Cs2K2TeSe in Imma was studied in HSE06, where its mixing enthalpy with respect to P4/nmm CsKSe and P4/nmm CsKTe equals 7.923 meV atom⁻¹.